Simulation summary

Task: estimate the PBEsol result for a Rh atom occupying a Zr lattice site (RhZr) in c-zirconium(IV) nitride (16.7% Rh) (remark: doubtful: the moment doesn't fit the electron count, so bands are partly filled on this k-mesh).
Answer: total magnetization of the cell 0.894 μ_B and highest spin magnetic moment among all atomic sites 0.328 μ_B

Task: estimate the AM05 result for a neutral Zn vacancy (VZn) (site 8 of 8) in ordered ZnS₀.₃₇₅Te₀.₆₂₅ in No. 6 (32-atom cell) (remark: doubtful).
Answer: total magnetization of the cell 0.149 μ_B and highest spin magnetic moment among all atomic sites 0.031 μ_B

Task: estimate the PBEsol result for a Ge atom occupying an In lattice site (GeIn) (next to 3 As and 1 P) in Al4 As3 In2 P3 in No. 156 (1 in 8) (remark: doubtful: the moment doesn't fit the electron count, so bands are partly filled on this k-mesh).
Answer: total magnetization of the cell 0.556 μ_B and highest spin magnetic moment among all atomic sites 0.069 μ_B

Task: estimate the PBEsol result for neutral Mn on the Y site in yttrium manganese nickel oxide (Y₂MnNiO₆) in C2/m (40-atom simulation cell).
Answer: total magnetization of the cell 24 μ_B and highest spin magnetic moment among all atomic sites 3.311 μ_B